Crystal  System  Theory  Remark  Ca effective coordination number  Mean Ca bond length [Å]  Hf effective coordination number  Mean Hf bond length [Å]  O effective coordination number  Mean O bond length [Å]
vacancy-compensated Ca-doped HfO2 (monoclinic, P21/c) with 3.12% Ca on cation sites and 1.56% vacancies on O sites  coherent with the (111) plane of the polar phase at 0% biaxial strain, in its own most stable orientation, one SQS supercell (Hf31CaO63)  r²SCAN+rVV10  the monoclinic phase is strongly distorted  5.7  2.280  6.2  2.110  3.2  2.116